DFT results

When an isolated sheet of HfS2Te in P2_1/m, #11 (thickness 1 layer) is calculated with r2SCAN+rVV10 (remark: doubtful: it includes the strain energy of another functional's geometry), the formation energy per atom is -1.21 eV atom⁻¹.
When CoPtGeSi in Pmc21 is calculated with DFT (LDA) (remark: doubtful: it includes the strain energy of another functional's geometry), the formation energy per atom is -0.57 eV atom⁻¹.
When W2P3N in Cm is calculated with PET-OMat-S (machine-learned potential), the formation energy per atom is -0.17 eV atom⁻¹.
We ran DFT-PBEsol on ScVB2 (scandium vanadium boride) in P2_1/m, #11 and found that its formation energy per atom is -0.57 eV atom⁻¹.
When the Fe-Co-Ni compound Fe3Co4Ni5 in Pmm2, #25 is calculated with DFT (LDA) (remark: doubtful: it includes the strain energy of another functional's geometry), the formation energy per atom is -0.03 eV atom⁻¹.
We ran SevenNet-0 (machine-learned potential) on the Fe-Pt-Pd-Ni compound Fe2Pt3PdNi2 in Cmmm, #65 and found that its formation energy per atom is -0.14 eV atom⁻¹.
When AsCa4Cd4Cl4P3 in P-6m2, #187 is calculated with PET-OMat-S+D3(BJ) (machine-learned potential), the formation energy per atom is -1.12 eV atom⁻¹.
We ran DFT (LDA) on BInP2 in P3m1, #156 (remark: doubtful: it includes the strain energy of another functional's geometry) and found that its formation energy per atom is 0.14 eV atom⁻¹.